Computed values

Si dangling bond back-bonded to three N atoms near the interface of Si3N4 on the polar faces of GaN, 1.0 Å into the amorphous Si3N4 from interface 2, the N face, (000-1), of GaN against Si3N4, total charge 0, reaction: Si• + H2 → Si-H + H by r²SCAN (remark: one path at one site in one model; not checked against measurements) -> relative energy of the initial state (zero: separated neutral dangling bond and H2 gas molecule) 0.12 eV, TS energy referenced to the separated reactants, neutral dangling bond and gas-phase H2 0.68 eV, reaction energy referenced to isolated reactants, with the products fully separated 0.70 eV
C DB backed by three Si atoms near the interface of SiO2 with the polar faces of 4H-SiC, interface model 3, 0.8 Å into the 4H-SiC from interface 2, the C face, (000-1), of 4H-SiC against SiO2, total charge 0, reaction: C• + H2 → C-H + H by r²SCAN (remark: one path at one site in one model; the same calculation in HSE06 missed its lab check) -> relative energy of the initial state (zero: separated neutral dangling bond and H2 gas molecule) 0.78 eV, TS energy referenced to the separated reactants, neutral dangling bond and gas-phase H2 0.84 eV, final-state energy on the reaction path, measured from the unreacted neutral dangling bond and isolated H2 0.67 eV, reaction energy referenced to isolated reactants, with the products fully separated 0.35 eV
SiO2/Si(110) interface, Si dangling bond (backed by three Si, a centre of the Pb family) near the interface, 0.9 Å into the Si from interface 1, total charge 0, reaction: Si• + H2 → Si-H + H by RPBE (remark: one path at one site in one model; the released atom ends up bonded, not free; the same calculation in HSE06 missed its lab check) -> relative energy of the initial state (zero: separated neutral dangling bond and H2 gas molecule) 0.52 eV, TS energy referenced to the separated reactants, neutral dangling bond and gas-phase H2 1.61 eV, final-state energy on the reaction path, measured from the unreacted neutral dangling bond and isolated H2 0.64 eV, reaction energy referenced to isolated reactants, with the products fully separated 1.30 eV
SiO2/Si0.75Ge0.25(110) strained to Si, Si dangling bond (backed by three Si, a centre of the Pb family) near the interface, 0.7 Å into the Si0.75Ge0.25 from interface 2, total charge 0, reaction: Si• + H2 → Si-H + H by RPBE (remark: one path at one site in one model; the released atom ends up bonded, not free; the same calculation in HSE06 missed its lab check) -> relative energy of the initial state (zero: separated neutral dangling bond and H2 gas molecule) 0.86 eV, TS energy referenced to the separated reactants, neutral dangling bond and gas-phase H2 1.76 eV, final-state energy on the reaction path, measured from the unreacted neutral dangling bond and isolated H2 1.12 eV, reaction energy referenced to isolated reactants, with the products fully separated 1.44 eV
dangling bond on a silicon atom with two Si and one O nearest neighbors, in the vicinity of the interface of the Si(001)/SiO2/HfO2 stack, 0.6 Å into the Si from interface 1, the upper (001) face of Si against SiO2, total charge 0, reaction: Si• + H2 → Si-H + H by r2SCAN+rVV10 (remark: one path at one site in one model; the released atom ends up bonded, not free; the same calculation in HSE06 missed its lab check) -> relative energy of the initial state (zero: separated neutral dangling bond and H2 gas molecule) -0.35 eV, TS energy referenced to the separated reactants, neutral dangling bond and gas-phase H2 0.82 eV, final-state energy on the reaction path, measured from the unreacted neutral dangling bond and isolated H2 0.13 eV, reaction energy referenced to isolated reactants, with the products fully separated 1.09 eV
near-interface N dangling bond back-bonded to two Ga and one Al for Si3N4 on polar Al0.25Ga0.75N faces, 0.9 Å into the Al0.25Ga0.75N from interface 2, the N face, (000-1), of Al0.25Ga0.75N against Si3N4, total charge 0, reaction: N• + H2 → N-H + H by RPBE (remark: one path at one site in one model; the released atom ends up bonded, not free; not checked against measurements) -> relative energy of the initial state (zero: separated neutral dangling bond and H2 gas molecule) 0.48 eV, TS energy referenced to the separated reactants, neutral dangling bond and gas-phase H2 0.71 eV, final-state energy on the reaction path, measured from the unreacted neutral dangling bond and isolated H2 -0.13 eV, reaction energy referenced to isolated reactants, with the products fully separated 0.00 eV